Computed values

According to r²SCAN, Ca2Pt3Ge [R-3m] has a calculated band-gap energy (incl. SOC) of 0.00 eV.